Computed values

CoO6Sr3Zn (space group C2/c)
functional: r²SCAN+U
electron effective mass for density of states calculations: 8.9 m0
300 K effective density of conduction-band states N_C: 6.7e+20 cm^-3
energy of the next same-spin conduction band above the lowest conduction band: 0.27 eV
effective mass of a hole (m*_h): 2.9 m0
m_dh*: 5.1 m0
N_v at 300 K: 2.9e+20 cm^-3

C12H14Cl4N2Pt (space group P-1)
functional: r²SCAN+rVV10
electron effective mass for density of states calculations: 3.5 m0
300 K effective density of conduction-band states N_C: 1.7e+20 cm^-3
energy offset of the second conduction band from the first: 0.18 eV
effective mass of a hole (m*_h): 37 m0
m_dh*: 21 m0
N_v at 300 K: 2.4e+21 cm^-3

ZnCrO(PO4) (space group C2/c)
functional: r²SCAN+U
electron effective mass for density of states calculations: 2.9 m0
300 K effective density of conduction-band states N_C: 1.2e+20 cm^-3
energy of the next same-spin conduction band above the lowest conduction band: 0.18 eV
effective mass of a hole (m*_h): 6.7 m0
m_dh*: 13 m0
N_v at 300 K: 1.2e+21 cm^-3

PbUF6 (space group Cmme)
functional: r²SCAN+U
electron effective mass for density of states calculations: 18 m0
300 K effective density of conduction-band states N_C: 2e+21 cm^-3
energy of the next same-spin conduction band above the lowest conduction band: 0.00 eV
m_dh*: 21 m0
N_v at 300 K: 2.5e+21 cm^-3
energy separation to the next valence band of the same spin: 0.28 eV